We ran HSE06 on r2SCAN geometries on a Zn atom (bonded to 4 O; 3.58 Å from the defect) at an O vacancy (charge +2; the missing O was bonded to 3 Ga; nearest metals Ga at 2.5 Å, Ga at 3.3 Å, Zn at 3.3 Å, Zn at 3.4 Å and Ga at 3.5 Å) in non-crystalline Ga-Zn oxide of metal composition Ga:Zn = 2:1 (remark: such values missed their lab check; a learned potential made the glass; includes a lasting rearrangement of the glass) and found that its C_Q(⁶⁷Zn) is -22.7 MHz.
We ran HSE06 on r2SCAN geometries on a Zn atom (bonded to 3 O and 1 H; to 4 O without the defect; 1.84 Å from the defect) at an O vacancy holding one H (charge +1; as H on metal; the missing O was bonded to 1 Ga and 3 Zn; nearest metals Ga at 1.8 Å, Zn at 2.3 Å, Zn at 2.4 Å, Zn at 2.5 Å and Zn at 3.6 Å) in non-crystalline Ga-Zn oxide of metal composition Ga:Zn = 1:2 (remark: such values missed their lab check; a learned potential made the glass; the sign means little, as η is near 1) and found that its C_Q(⁶⁷Zn) is -27.0 MHz.